Computed values

When the reaction O-[C4H12NSi]* + HfCp(OMe)3 → O-Hf(C5H5)(OMe)2* + [C4H12NSi]OMe (HfCp(OMe)3 = (cyclopentadienyl)trimethoxohafnium) at a full inhibitor layer of bis(dimethylamino)dimethylsilane (bound by SiMe2(NMe2)2 + H* → SiC4H12N* + C2H7N; 2.1 per nm²), less one molecule per cell, on a-SiO2 slab with 4.1 surface OH per nm² (1.45 nm² cell, gas at 10 Pa) is calculated with transition-state theory on rev-vdW-DF2//r²SCAN+rVV10 (remark: not checked against measurements; from a constrained structure, not a true saddle; one patch of a glass that a learned potential made; the reference layer relaxed to a lower form; the slab has a lower form; with estimated vibrations), the log10 of the site-normalised net rate (s⁻¹) at 150 °C, parallel reactions not considered is -16.4, the log10 of the site-normalised net rate (s⁻¹) at 250 °C, parallel reactions not considered is -14.3 and the log10 of the site-normalised net rate (s⁻¹) at 350 °C, parallel reactions not considered is -12.8.
We ran CCSD(T)//PBE0-D3(BJ) on the gas-phase reaction CH3NCO → CH3 + NCO (remark: not checked against measurements) and found that its enthalpy change for the reaction at 298 K is 373.7 kJ mol⁻¹.
We ran ωB97M-V/SMD//B3LYP-D4 on the aqueous cleavage of the Si-O bond of Si(OSiH3)2(OH)-OSiH3 (a cluster model of SiO2) by NH2O⁻ (3 further explicit waters, etchant at 1 mol/L, associative path) (remark: this method missed its lab check) and found that its Gibbs free energy of the third intermediate (adduct) relative to the separated reactants at 25 °C is -12.0 kJ mol⁻¹, its free energy of the Si–O bond-breaking transition state TS4 relative to the isolated reactants at 25 °C is 24.8 kJ mol⁻¹ and its relative free energy of the product complex (PC) at 25 °C, with the sum of the isolated reactants set to zero is -13.7 kJ mol⁻¹.
When NiSi (Pnma) (MnP-type structure, axes b < a < c, in compression along [010], other stresses relaxed) is calculated with r²SCAN, the strain perpendicular to both the compression axis and [100] at 0.8% axial shortening is 0.4 %, the strain perpendicular to both the compression axis and [100] at 2% axial shortening is 0.9 %, the strain perpendicular to both the compression axis and [100] at 3% axial shortening is 1.4 %, the strain perpendicular to both the compression axis and [100] at 4% axial shortening is 1.8 %, the strain perpendicular to both the compression axis and [100] at 4.5% axial shortening is 2.0 % and the strain perpendicular to both the compression axis and [100] at 5% axial shortening is 2.2 %.